DFT results

Task: estimate the LDA result for Cd1 O2 Sn1 in P4mm (remark: doubtful: the average over energy may be far from the value at the Fermi level itself, and can even change the other way).
Answer: density of states within about 0.4 eV of the Fermi level 0.306 states/eV per atom